Formula  Symmetry  Case  Theory  Remark  Conduction band minimum below the vacuum level [eV]
potassium gold cobalt oxide K2AuCoO4  #38  (010)-oriented surface, film thickness 11.1 Å  r²SCAN  -  3.0
In3Ga2PSb4  #44  (010)-oriented surface, film thickness 8.8 Å  HSE  -  4.2
Mg2GeO4  #70  (001)-oriented surface, film thickness 8.1 Å  r²SCAN  -  3.4
sodium uranium oxide Na2UO4  #55  (100)-oriented surface, film thickness 5.7 Å  HSE  -  2.4
FeNiSe4  P21/c  (001) surface, 11.5 Å film  HSE  doubtful  4.4
Rb2MgCl2I2  #139  (100)-oriented surface, film thickness 12.7 Å  WC  -  2.2
B2NP  Pmc21  (110) surface, 10.0 Å film  HLE17  -  4.9
calcium arsenide CaAs2  #62  (010)-oriented surface, film thickness 9.4 Å  GGA-PBEsol  -  3.4